Calculations on the saddle point for the gas-phase HfF3I + HI → HfF2I2 + HF protonolysis reaction (on the singlet surface) with ωB97X-D3(BJ) yield a Hf-F distance (breaking bond) of 2.07 Å, a Hf-F Mayer bond order (breaking bond) of 0.60, a H-I distance (breaking bond) of 1.79 Å, a H-I Mayer bond order (breaking bond) of 0.63, a Hf-I distance (forming bond) of 2.98 Å and a Hf-I Mayer bond order (forming bond) of 0.51.
Calculations on the protonolysis reaction Hf(NH2)2F2(g) + NH3(g) → Hf(NH2)3F(g) + HF(g) with ωB97X-D3(BJ) yield a Hf-F distance (reacting bond in the first reactant) of 1.92 Å, a Hf-F Mayer bond order (reacting bond in the first reactant) of 0.96, a Hirshfeld charge on the Hf in the first reactant of 0.90 e, a H-N distance (reacting bond in the second reactant) of 1.01 Å and a H-N Mayer bond order (reacting bond in the second reactant) of 1.00.
With ωB97X-D3(BJ), we obtain for the vapor-phase ligand metathesis of HfH3F with SiH4 giving HfH4 and SiH3F a Hf-F distance (reacting bond in the first reactant) of 1.89 Å, a Hf-F Mayer bond order (reacting bond in the first reactant) of 1.04, a Hirshfeld charge on the Hf in the first reactant of 0.81 e, a Si-H distance (reacting bond in the second reactant) of 1.48 Å, a Si-H Mayer bond order (reacting bond in the second reactant) of 0.96 and a Hirshfeld charge on the Si in the second reactant of 0.29 e.
With ωB97X-D3(BJ), we obtain for the gas-phase insertion HfF4 + SiHCl → Hf(SiHClF)F3 a Hf-F distance (reacting bond in the first reactant) of 1.90 Å, a Hf-F Mayer bond order (reacting bond in the first reactant) of 0.98 and a Hirshfeld charge on the Hf in the first reactant of 1.07 e.